Calculations on a Ru substitutional on Ti in L10 titanium aluminide (x_Ru = 25%) with r²SCAN yield a D(E) averaged from about 0.4 eV below to about 0.4 eV above EF of 0.743 states/eV per atom.